DFT results

At the r2SCAN with HSE06 band edges level, a ZrNi3/SiGe (001) Schottky contact (remark: this method failed its lab check) shows an E_c − E_F at the interface of 0.55 eV and an E_F − E_v at the interface of 0.48 eV. At the r2SCAN+rVV10 with HSE06 band edges level, a hexagonal YSi2 (11-20) contact to tetragonal SrMoO4 (112) (remark: this method failed a lab check: a barrier's change between two metals on one substrate) shows an E_c − E_F at the interface of 0.40 eV and an E_F − E_v at the interface of 4.78 eV. According to r2SCAN+rVV10, the hexagonal V2AlC (0001)/cubic ZrC (100) interface has a separation work of 3.74 J m⁻², a smallest cross-interface atomic separation of 2.08 Å and a contact potential across the interface of 0.72 eV. At the r2SCAN level, In0.6Nb0.4O1.9 deposited on 4H-SiC (remark: a learned potential made the glass) shows a gate insulator density ρ_ins of 5.500 g/cc and a high-frequency dielectric constant of the insulator of 4.166. At the r2SCAN+rVV10 level, the trigonal Si3N4 (10-10)/tetragonal CuBSe2 (101) interface shows a separation work of 1.39 J m⁻², a smallest cross-interface atomic separation of 1.87 Å and an interfacial dipole of 0.53 eV. According to r2SCAN+rVV10 with HSE06 band edges, Fm-3m CoSi2(111) on P63/mmc ScAl3C3(0001) (remark: this method failed a lab check: a barrier's change between two metals on one substrate) has an E_c − E_F at the interface of 0.98 eV and an E_F − E_v at the interface of -0.25 eV. At the r2SCAN with HSE06 band edges level, a Hf2Ga3/GaN (10-10) Schottky contact (remark: this method failed its lab check) shows an E_c − E_F at the interface of 0.72 eV and an E_F − E_v at the interface of 2.43 eV. According to r2SCAN+rVV10 with HSE06 band edges, trigonal BaMg2P2 (0001) deposited on trigonal Tm2O2S (0001) (remark: 4f levels left out) has an E_v(film) - E_v(substrate) of 1.82 eV and an E_c(film) - E_c(substrate) of -0.56 eV. According to r2SCAN+rVV10 with HSE06 band edges, an Au (001) coating on CaWO4 (001) has an E_c − E_F at the interface of 1.79 eV. At the r2SCAN with HSE06 band edges level, Hf2Si on 4H-SiC(000-1) (remark: this method failed its lab check) shows an E_c − E_F at the interface of 1.05 eV and an E_F − E_v at the interface of 2.09 eV. According to r2SCAN+rVV10, the cubic Lu2O3 (100)/cubic TbN (100) interface has a separation work of 1.34 J m⁻², a smallest cross-interface atomic separation of 2.12 Å and an interfacial dipole of -0.61 eV. At the r2SCAN+rVV10 level, the cubic Ir2P (110)/orthorhombic ZnAs (010) interface shows a smallest cross-interface atomic separation of 2.45 Å and an interfacial dipole of 0.26 eV. At the r2SCAN with HSE06 band edges level, a ScSi/In2AsP (001) Schottky contact (remark: this method failed a lab check: a barrier's change between two contacts on one III–V crystal; this method failed a lab check: a barrier's change between two nitrides or other such compounds on Si or Ge) shows an E_c − E_F at the interface of -0.16 eV and an E_F − E_v at the interface of 0.91 eV. At the r2SCAN+rVV10 level, the tetragonal PtS (110)/trigonal Sm2O2Se (01-11) interface shows a separation work of 0.98 J m⁻², a smallest cross-interface atomic separation of 2.17 Å and an interfacial dipole of 1.69 eV. At the r2SCAN level, the amorphous-SiO2/mostly crystalline HfO2 interface with an oxide layer of Li at a dose of 3.6×10¹⁴ cations per cm² (remark: a learned potential made the glass; this method failed its lab check) shows a threshold voltage shift ΔV_th of -0.721 V, a thickness increase of 0.478 Å and a per-cation energy referenced to the corresponding crystalline oxide of -0.638 eV. At the dielectric-dependent PBE0 level, Ti0.9Y0.1O1.95 deposited on 4H-SiC (remark: a learned potential made the glass) shows a computed band gap of the dielectric of 4.659 eV. At the HSE06 level, PtSi(110)//Si0.5Ge0.5(111) interface, Sn on Ge/Si site (2D concentration of 1.25×10¹⁴ atoms per cm²) (remark: an idealized interface; the same calculation in r2SCAN failed its lab check) shows a segregation energy E_seg from the Si0.5Ge0.5 interior of -0.39 eV, a segregation energy E_seg from the PtSi interior of -0.70 eV and a partition energy in PtSi relative to Si0.5Ge0.5 of 0.31 eV. According to r2SCAN+rVV10, the trigonal V6C5 (0001)/hexagonal Al5C3N (0001) interface has a smallest cross-interface atomic separation of 1.45 Å and an interfacial dipole of 2.26 eV. At the r2SCAN level, an Au2Ga/AlGaSb2 (001) Schottky contact shows an interfacial energy of 0.31 J m⁻². According to r2SCAN+rVV10, an Au (111) coating on MoO3 (100) has an equilibrium interfacial distance d_0 of 2.65 Å. At the r2SCAN level, IrRh on amorphous HfO2 (remark: a learned potential made the glass) shows a vacuum work function of the separated metal slab of 4.789 eV and an unrelaxed work of separation of 1.745 J m⁻². According to r2SCAN+rVV10, the orthorhombic ZrSi (010)/tetragonal Ba2ZnN2 (001) interface has a smallest cross-interface atomic separation of 3.42 Å and an interfacial dipole of 2.49 eV. At the r2SCAN+rVV10 with HSE06 band edges level, cubic BeTe (110) deposited on tetragonal AlGaAs2 (100) [zincblende (110)] (remark: not checked against measurements) shows an E_v(film) - E_v(substrate) of -0.11 eV and an E_c(film) - E_c(substrate) of 0.52 eV. At the r2SCAN+rVV10 with HSE06 band edges level, BiOI monolayer in contact with Pd (100) (remark: this method failed a lab check: a barrier's change between two contacts, against spectra) shows an E_F − E_v at the interface of 2.303 eV.